Mg4Pd2Sn3 (space group C2/m) / r2SCAN / interband ε2 (3 eV): 14 / interband ε2 (5 eV): 5.1
LaY4Ag5 (space group P4/mmm) / r2SCAN / energy of formation: -0.31 eV per atom